Computed values

With PET-OMAD-S (machine-learned potential), we obtain for PbCdSnS3 (P3m1) an elastic constant C44 of 33.59 GPa, a Poisson's ratio (Hill average) of 0.318, a longitudinal speed of sound in a polycrystal of 3.880 km/s, a transverse speed of sound in a polycrystal of 2.003 km/s and an elastic Debye temperature of 235.2 K.
With PET-OMat-S (machine-learned potential), we obtain for Co2WSi2 (I4/mmm) an elastic constant C44 of 71.85 GPa, a Poisson's ratio (Hill average) of 0.330, a longitudinal speed of sound in a polycrystal of 5.873 km/s, a transverse speed of sound in a polycrystal of 2.961 km/s and an elastic Debye temperature of 427.2 K.
With SevenNet-0 (machine-learned potential), we obtain for SrAu3Sn (P4/nmm, No. 129) an elastic constant C44 of 14.08 GPa, a Poisson's ratio (Hill average) of 0.410, a longitudinal speed of sound in a polycrystal of 2.693 km/s, a transverse speed of sound in a polycrystal of 1.053 km/s and an elastic Debye temperature of 121.7 K.
Calculations on Ba2TiPbO6 (P4/mmm, No. 123) with MACE-MPA-0 (machine-learned potential) yield an elastic constant C44 of 66.12 GPa, a Poisson's ratio (Hill average) of 0.262, a longitudinal speed of sound in a polycrystal of 5.538 km/s, a transverse speed of sound in a polycrystal of 3.144 km/s and an elastic Debye temperature of 424.3 K.
Calculations on Na5CoSeO2 (P4/mmm, No. 123) with MACE-MPA-0 (machine-learned potential) yield an elastic constant C44 of 14.90 GPa, a Poisson's ratio (Hill average) of 0.265, a longitudinal speed of sound in a polycrystal of 4.721 km/s, a transverse speed of sound in a polycrystal of 2.670 km/s and an elastic Debye temperature of 326.0 K.
Calculations on Ga2InAs2Sb (P3m1, No. 156) with DFT-r2SCAN (remark: doubtful: differences from other cells or methods may come from unequal k-meshes, smearings or other settings) yield an elastic constant C44 of 27.37 GPa.
Calculations on Rh2Au (P-3m1, No. 164) with PET-OMat-S (machine-learned potential) yield an elastic constant C44 of 59.87 GPa, a Poisson's ratio (Hill average) of 0.334, a longitudinal speed of sound in a polycrystal of 4.429 km/s, a transverse speed of sound in a polycrystal of 2.212 km/s and an elastic Debye temperature of 297.2 K.
With PET-OMat-S (machine-learned potential), we obtain for VRe7 (P4/mmm) (on the lattice of VW7) an elastic constant C44 of 117.6 GPa, a Poisson's ratio (Hill average) of 0.357, a longitudinal speed of sound in a polycrystal of 4.470 km/s, a transverse speed of sound in a polycrystal of 2.107 km/s and an elastic Debye temperature of 281.2 K.